Simulation summary

Crystal & Space group & Theory & Result \\
\hline
SnN$_{2}$I$_{2}$ & C2/m, #12 & r2SCAN+rVV10 & electrons per atom (filled shells, Sn 5s) 2.0; band centre from the valence band top (filled shells, Sn 5s) -5.28 eV; electrons per atom (filled shells, Sn 5p) 1.4; band centre from the valence band top (filled shells, Sn 5p) -2.81 eV; electrons per atom (filled shells, N 2p) 3.0; band centre from the valence band top (filled shells, N 2p) -5.93 eV \\
MgNiB$_{4}$ & Cmmm, #65 & r2SCAN & nearest neighbours (B–B) 1.70 Å; nearest neighbours (Ni–B) 2.13 Å; nearest neighbours (Mg–B) 2.48 Å \\
ZrW$_{2}$Mn$_{9}$ & R$\bar{3}$m, #166 & r2SCAN & magnetic moment 0.00 μB per atom \\
C$_{26}$H$_{6}$F$_{4}$N$_{4}$S$_{4}$ & P$\bar{1}$, #2 & r2SCAN+rVV10 & nearest neighbours (C–H) 1.08 Å; nearest neighbours (C–N) 1.16 Å; nearest neighbours (C–F) 1.32 Å; nearest neighbours (C–C) 1.36 Å; nearest neighbours (C–S) 1.72 Å \\
Ra$_{2}$CrPaO$_{6}$ & Fm$\bar{3}$m, #225 & r2SCAN+U & electron density of states mass 30 m_e; effective density of conduction states at 300 K 4e+21 per cm³; distance to the next conduction band of its spin 0.01 eV; hole mass 2.6 m_e; hole density of states mass 3.5 m_e; effective density of valence states at 300 K 1.6e+20 per cm³ \\
AgAu$_{4}$Ga & Imma, #74 & r2SCAN & nearest neighbours (Au–Ga) 2.64 Å; nearest neighbours (Ag–Au) 2.83 Å \\
KOs(PO$_{4}$)$_{2}$ & R$\bar{3}$, #148 & r2SCAN & magnetic moment 0.00 μB per atom \\
Ba$_{2}$Au & P$\bar{3}$m1, #164 & r2SCAN+rVV10 & mean Bader basin volume (Ba) 49.1 Å³; mean Bader basin volume (Au) 48.4 Å³ \\
BiCu$_{3}$O$_{4}$ & Pm$\bar{3}$n, #223 & r2SCAN+U & magnetisation 0.25 T; spin polarisation at Fermi level -100 % \\
CaB$_{2}$C$_{6}$ & Fmm2, #42 & r2SCAN & quadrupole coupling size (B) 3.25 MHz; highest NQR line (B) 1.63 MHz \\
Ca6N3Se & P21/m & r2SCAN & mean Bader charge (Ca) 1.36 e; mean Bader charge (N) -2.06 e; mean Bader charge (Se) -1.55 e \\
CrSeBr & Pmmn, #59 & r2SCAN+rVV10 shifted to the HSE06 gap & refractive index at 589 nm (along a) 3.10; refractive index at 589 nm (along b) 1.76; refractive index at 589 nm (along c) 2.82 \\